Calculated properties

RbMgBO3 (P213) | DFT (r2SCAN) | density: 3.36 g/cm³ | energy above competing phases: -1 meV/atom | cohesive energy: 5.48 eV/atom
In<sub>3</sub>PS<sub>3</sub> (P3m1) | r2SCAN+rVV10 | density: 4.59 g/cm³ | energy above competing phases: 45 meV/atom | cohesive energy: 3.57 eV/atom; vs experiment: In3PS3 (cubic): density 4.99 g/cm³